Simulation summary

Na2TiTeO6 (Fm-3m) by r2SCAN+rVV10 → volume 11.2 Å³ per atom
H<sub>3</sub>Rh<sub>2</sub> (P-4m2, #115) by PBEsol → volume 7.4 Å³ per atom